DFT results

According to ωB97M-V//r²SCAN+rVV10, the reaction O-Mn(EtCp)* + H2S → O-Mn(SH)* + EtCpH (co-reactant's ligand exchange; following O-H* + Mn(EtCp)2 → O-Mn(EtCp)* + EtCpH; the grafted Mn is bonded to one O and one OH of the surface) on α-cristobalite SiO2(101) with 4.9 single silanols per nm² (1.63 nm² cell) (remark: r2SCAN+rVV10 missed its lab check on barriers) has an activation energy from the adsorbed state of 0.73 eV, a transition state energy with respect to the isolated reactants of 0.25 eV, an activation energy of the reverse reaction starting from the adsorbed products of 0.87 eV and a maximum uphill energy along the full pathway through desorption, from any state to any later one of 0.89 eV.
At the RPBE//r²SCAN+rVV10 level, the ligand transfer F* + Si(CH3)3(NMe2) → NMe2* + SiF(CH3)3, which hands NMe2 to a top Hf atom (originally bonded to 6 F) on HfF4(100) facet (in-plane supercell area: 1.52 nm2) (remark: r2SCAN+rVV10 missed its lab check on barriers; a lower path may exist) shows an activation energy from the adsorbed state of 1.18 eV, a TS energy relative to separated reactants of 1.44 eV, an Ea,rev (from the adsorbed products) of 0.79 eV and an effective activation energy Ea,eff (largest uphill climb from any state to a later one, desorption included) of 1.44 eV.
At the PBE0-D3(BJ) on r²SCAN+rVV10 geometries level, the reaction Si-O + NH3 → Si-NH2 + H-O of one molecule with one Si-O bond in BSG (Si30B8O72, B:Si = 4:15) (at the bond giving the lowest saddle point located) (remark: barely checked against measurements; the glass is a bond-switching model; probably about 0.2 eV too low, to judge by coupled cluster on molecules) shows a transition-state energy above the molecule's lowest state beside the bond of 0.57 eV.
At the RPBE//r²SCAN+rVV10 level, the etch step (*N)2(*NH)Ti(NH2) + HF(g) → (*N)2(*NH)TiF + NH3(g) (HF replacing NH2; Ti in place of the reacting Si atom) on β-Si3N4(0001) with a mixed termination of 6.0 NH2 nm⁻² and 6.0 NH nm⁻² (lateral cell size: 1.50 nm²) (remark: r2SCAN+rVV10 missed its lab check on barriers; a higher saddle may lie on the way; the saddle covers only a later part of the step) shows an Ea from the start of the path of -0.05 eV, a barrier height relative to the separated reactants of -0.93 eV and a largest forward energy span between any two states of the reaction profile, including desorption of 0.00 eV.
At the ωB97M-V//r²SCAN+rVV10 level, the reaction Ge-H* + SiH3(NiPr2) → Ge-NiPr2* + SiH4 (ligand's swap with surface hydrogen) on Ge(100)-(2×1):H, one H per surface dimer atom (1.28 nm² simulation cell) (remark: not checked against measurements) shows an activation energy from the adsorbed state of 1.82 eV, a transition state energy with respect to the isolated reactants of 1.23 eV, an activation energy of the reverse reaction starting from the adsorbed products of 1.09 eV and a maximum uphill energy along the full pathway through desorption, from any state to any later one of 1.82 eV.
According to rev-vdW-DF2//r²SCAN+rVV10, the etch step (*Si)Si(OH)3 + H2O(g) + H2O(g) → *SiH + H2O(g) + Si(OH)4(g) (H2O breaking the last Si-Si back bond, with a second H2O as the proton's relay; once the site has reacted with 2 H2O) on Si(110), with one H on each top Si atom (1.25 nm² cell) (remark: r2SCAN+rVV10 missed its lab check on barriers; a lower path may exist; in some methods the barrier is that of a needless saddle; the relay never takes the proton) has an activation energy from the adsorbed state of 1.31 eV, a barrier height relative to the separated reactants of 0.31 eV and a largest forward energy span between any two states of the reaction profile, including desorption of 1.31 eV.
According to RPBE//r²SCAN+rVV10, the reaction OH* + N2H4 → NHNH2* + H2O (surface group's replacement) on hydroxylated α-Al2O3(0001) surface bearing 15.3 bridging OH per nm² (computational cell spanning 1.37 nm^2) (remark: not checked against measurements; a higher saddle may lie on the way; the product isn't quite the equation's) has an activation energy from the adsorbed state of 2.46 eV, an ETS relative to the separated reactants of 2.27 eV and an Ea,rev (from adsorbed products) of 0.40 eV.
At the rev-vdW-DF2//r²SCAN+rVV10 level, the etch step (*F)(*O)2(*OH)GaF2 → the surface without it + GaF3(g) (GaF3 leaving; once the site has reacted with 3 HF) on β-Ga2O3(010) surface without terminating groups (lateral cell size: 1.37 nm²) (remark: not checked against measurements; it's only for a move to another site; the saddle may be that of another motion; the surface is metastable, as it has a lower form) shows an activation energy Ea of 1.69 eV and a reverse barrier height measured from the adsorbed product state of 1.03 eV.
At the rev-vdW-DF2//r²SCAN+rVV10 level, the etch step SOCl2(g) → Cl (on 1 Ni) + SOCl (on 2 Ni and 1 O), with the surface's Ni-O parted (SOCl2 breaking its S-Cl bond) on clean NiO(100) surface (in-plane supercell area: 1.38 nm2) (remark: not checked against measurements; no Hubbard U; the path starts from an adduct; the saddle covers only a later part of the step; the saddle may be that of another motion) shows an Ea from the initial state of the path of 0.47 eV and a TS energy relative to separated reactants of -1.49 eV.
According to r²SCAN+rVV10, the reaction O-H* + Zr(NMe2)4 → O-Zr(NMe2)3* + HNMe2 (first ligand exchange) on amorphous InGaZnO4 with 6.9 OH per nm² (1.16 nm² cell) (remark: this method missed its lab check on barriers; no saddle was found; one patch of a glass that a learned potential made; the barrier from the intact adsorbed state is unknown) has a forward barrier relative to the initial state of the path of 0.00 eV.
At the rev-vdW-DF2//r²SCAN+rVV10 level, the reaction AlCl3(g) → AlCl2* + Cl* (dissociative adsorption; AlCl2 goes to the N atom and Cl to the Al atom) at two top atoms that face each other across a trough (bare Al and bare N) on clean AlN(10-10) (1.23 nm² cell) (remark: r2SCAN+rVV10 missed its lab check on barriers) shows an activation energy from the adsorbed state of 0.19 eV, an ETS relative to the separated reactants of -3.90 eV and an energy barrier in the reverse direction of 0.02 eV.
According to RPBE//r²SCAN+rVV10, the etch step *TaO + *Cl → TaOCl(g) (the Ta is an adatom, and takes Cl from the terrace) on Ta(110) with 0.8 Cl per nm² on its terrace (1.23 nm² cell) (remark: not checked against measurements) has an Ea from the initial state of the path of 0.31 eV and an Ea,rev (from the adsorbed products) of 0.25 eV.